Compound	Symmetry	System	Theory	V/N [Å^3/atom]
HgMg₃Te₄	P4̄3m	-	GGA-PBEsol	34
MgCd4S2Se3	R3m	-3% uniaxial strain along [0001]	HSE	27
Ca₃N₂ (calcium nitride)	P6₃/mmc	-	DFT-LDA	18
GeMg₂N₄Sn	Pc	-	PET-OMAD-S+D3(BJ) (machine-learned potential)	13